We ran PET-MAD-S 1.6 (machine-learned potential) on a F atom occupying a N lattice site (4-fold site) in SrHf2N3 [C2/m] (1/15 substitution) and found that its ΔE_sub is -0.41 eV.
When a Pt atom occupying a Ge lattice site in Hf2Ge [I4/mcm] (1/8 substitution) is calculated with DFT (r2SCAN) (remark: doubtful: it includes the strain energy of another functional's geometry), the ΔE_sub is 0.35 eV.
We ran MACE-MPA-0 (machine-learned potential) on an Al atom occupying a Sn lattice site in SnB2O3F2 [P31m] (1/8 substitution) (remark: doubtful: it includes the strain energy of another functional's geometry) and found that its ΔE_sub is -0.69 eV.
We ran hybrid DFT (HSE06) on a Ba atom occupying a La lattice site (next to 4 Fe and 10 Sn) in La3Fe2Sn7 [P2/m] (1/6 substitution) (remark: doubtful: it includes the strain energy of another functional's geometry) and found that its ΔE_sub is 0.51 eV.
We ran GAM on a Te atom occupying a Sb lattice site in BaMg2Sb2 [C2/c] (1/16 substitution) (remark: doubtful: it includes the strain energy of another functional's geometry) and found that its ΔE_sub is -0.24 eV.
We ran SevenNet-l3i5 (machine-learned potential) on a Mo atom occupying a Sn lattice site in chalcopyrite ZnSnAs2 [I-42d] (1/8 substitution) and found that its ΔE_sub is 1.12 eV.
We ran DFT (r2SCAN) on a vanadium atom occupying a Sc lattice site (4-fold site) in Sc5Co2Te [Fmmm] (1/20 substitution) and found that its ΔE_sub is 0.23 eV.
When a Li atom occupying a Zn lattice site (site 2 of 3) in Sr2Zn4InAl3 [C222] (1/12 substitution) is calculated with hybrid DFT (HSE06) (remark: doubtful), the ΔE_sub is 0.43 eV.